First-principles data

In the lab, NaI (Fm-3m) at ambient pressure shows a band gap of 5.9 eV. At the DFT-r2SCAN level, NaI (Fm-3m) (at 3 GPa) shows a calculated smallest direct gap of 4.925 eV.
Experimentally, La2O3 (C-form, Ia-3) has an optical gap of 5.6 eV (film, onset of strong absorption, UV absorption edge). At the GW (G0W0@PBE) level, A-type La$_2$O$_3$ ((0001)-plane biaxial strain: +2%) shows a calculated smallest direct gap of 5.267 eV.
According to HSE06@PBE, cubic Na$_3$SbS$_4$ has a calculated smallest direct gap of 3.134 eV.
According to DFT-HSE06, ordered LiCl$_{0.5}$Br$_{0.5}$ (P3m1) has a calculated smallest direct gap of 6.395 eV.